First-principles data

SnAuLa₂ (Amm2) | DFT-r2SCAN | shear modulus: 24.7 GPa | elastic modulus (E): 65.1 GPa | Poisson's ratio σ: 0.32 | density: 8.10 g cm⁻³ | modulus of hydrostatic compression: 60.2 GPa | elastic anisotropy (universal index): 0.64
C₉H₇N₃ (P1̄) | r²SCAN+rVV10 | E_f: 0.11 eV atom⁻¹